A neutral vacant nitrogen site (Va_N) in AgMg19Ge20N40 (P1) (N-rich) was studied in r2SCAN, where its E_form equals 0.2 eV.
RbCu2NbSe2S2 (P-4) was studied in r2SCAN+rVV10, where its formation enthalpy equals -0.9 eV atom⁻¹.
Within r2SCAN, Zr18SnAs9Te17 (P3m1) is found to have an elastic shear modulus of 14 GPa and a Young's modulus of elasticity of 37 GPa.
Within r2SCAN, the (110) facet of Ga4GeAs3 (P-43m) (remark: on the GaAs side of (110), O next to Ga, H to As) is found to have an Ea(H2O* dissociation, r2SCAN) of 0.80 eV, a r2SCAN transition-state energy for H2O dissociation of -0.05 eV and a r2SCAN dissociative adsorption energy of H2O (adjacent fragments) of -0.52 eV.
Within r2SCAN, Ti17Ir18Si (P4/mmm) is found to have a formation enthalpy of -1.0 eV atom⁻¹.
Within r2SCAN+rVV10, LiMgB3C3 (P6322) is found to have an elastic shear modulus of 129 GPa and a Young's modulus of elasticity of 308 GPa.
Within r2SCAN, the (109) facet of CoAg6Al2 (I4/mmm) is found to have a WF of 4.5 eV.
FeCo7Al17Ge3 (Amm2) was studied in r2SCAN (remark: the magnetic order is undecided), where its maximum local moment m_max equals 0.67 μB, its saturation magnetisation μ_0M_s equals 0.04 T, its unsigned degree of spin polarisation at EF equals 39 % and its FM stabilisation energy against the most favourable competing order equals 6 meV per magnetic atom.
K4Ba(CN2)2S (I4/mmm) was studied in r2SCAN, where its calculated smallest direct gap equals 3.08 eV and its calculated Eg (with SOC) equals 2.94 eV.
The (10-10) facet of Ba2RhPd (P-3m1) was studied in r2SCAN, where its surface energy equals 0.5 J m-2.
Within r2SCAN, LiRu3 (P-3m1) is found to have a formation enthalpy of 0.1 eV atom⁻¹.
TiGe2F8 (Pc) was studied in r2SCAN+rVV10, where its compression modulus equals 21 GPa.
Y3Sb5O12 (I-43m) was studied in r2SCAN, with faces that a learned potential relaxed and DFT didn't, where its E_f (5 nm NP, from slabs relaxed by MLIP, not DFT) equals -2.284 eV atom⁻¹.
Within r2SCAN, LaYTi2S6 (P21/m) is found to have a formation enthalpy of -2.0 eV atom⁻¹.
NaAg3O4 (Pm-3n) was studied in r2SCAN, where its O2 release energy equals 0.71 eV per molecule and its mass loss as O2 in the first decomposition step equals 7.8 %.
Within r2SCAN, Ti4Sn2O9 (C2) is found to have a formation enthalpy of -2.7 eV atom⁻¹.